First-principles data

According to HSEsol, CrPdFe2Ni2 (Imm2) (remark: not the ground state; doubtful: the cell and its end members may not have kept one structure) has a mixing enthalpy with respect to F-43m CrPdNi4 and F-43m CrPdFe4 of -142.4 meV per atom.